GaSF (R3m) (at 8 GPa) was studied in rVV10 (remark: without LO-TO splitting), where its ω_max(Γ) equals 606 cm^-1.
Within PBEsol, BaSrFe2N6 (Fm-3m) (remark: without LO-TO splitting) is found to have an ω_max(Γ) of 673 cm^-1.
Within PBEsol, K2Li4PSb (Pmm2) (remark: without LO-TO splitting) is found to have an ω_max(Γ) of 451 cm^-1.
Within PBEsol, Al2In2PAs3 (C2/m) (+1.2% biaxial strain in the (001) plane) (remark: without LO-TO splitting) is found to have an ω_max(Γ) of 251 cm^-1.
Within PBEsol, In3AlP2Sb2 (Pmm2) (remark: without LO-TO splitting) is found to have an ω_max(Γ) of 349 cm^-1.
Heusler Co2MnSb (Fm-3m) (at 1.5 GPa) was studied in r2SCAN (remark: without LO-TO splitting), where its ω_max(Γ) equals 244 cm^-1.
Ba6Sr2MgCa3 (Imm2) (+1.5% [100] uniaxial strain, lateral dimensions fixed) was studied in PBEsol (remark: without LO-TO splitting), where its ω_max(Γ) equals 130 cm^-1.
YCd2AsO6 (R3) (at the lattice parameters of YCd2SbO6) was studied in r2SCAN (remark: without LO-TO splitting), where its ω_max(Γ) equals 652 cm^-1.
Within PET-OMat-S (machine-learned potential), Cd3In2GaP3Se3 (Cm) (ε_biax = +1.6% in the (010) plane) (remark: without LO-TO splitting) is found to have an ω_max(Γ) of 317 cm^-1.
Within PBEsol, HfIr2In (I4/mmm) (remark: without LO-TO splitting) is found to have an ω_max(Γ) of 188 cm^-1.
Within PET-OMAD-S (machine-learned potential), Mn (R-3m) (-1% biaxial strain in the (0001) plane) (remark: without LO-TO splitting) is found to have an ω_max(Γ) of 294 cm^-1.
Rb2K3LiO2Te (Pmm2) was studied in r2SCAN (remark: without LO-TO splitting), where its ω_max(Γ) equals 797 cm^-1.
Within r2SCAN+rVV10, CdZnTe2 (P3m1) (at the lattice parameters of PbZnTe2) (remark: without LO-TO splitting) is found to have an ω_max(Γ) of 205 cm^-1.
CdZn3Hg2S5Se (Cm) (ε_biax = +3.6% in the (001) plane) was studied in Stillinger-Weber (force field) (remark: without LO-TO splitting), where its ω_max(Γ) equals 443 cm^-1.
Cs2CaMgBi2 (P-4m2) was studied in PBEsol (remark: without LO-TO splitting), where its ω_max(Γ) equals 201 cm^-1.
WRu2Zn (Fm-3m) (at 2.5 GPa) was studied in PBEsol (remark: without LO-TO splitting), where its ω_max(Γ) equals 250 cm^-1.